Computed values

r2SCAN meta-GGA run on In2Sc3P2N3 (C2/m) finished: mean distance from N to its 6 nearest neighbours = 2.436 Å, mean distance from P to its 6 nearest neighbours = 2.636 Å
r2SCAN meta-GGA run on ordered In0.4Sc0.6N (C2/m) finished: mean distance from N to its 6 nearest neighbours = 2.283 Å
r2SCAN meta-GGA run on Ta2NbC2N (Cm) finished: mean distance from N to its 6 nearest neighbours = 2.255 Å, mean distance from C to its 6 nearest neighbours = 2.253 Å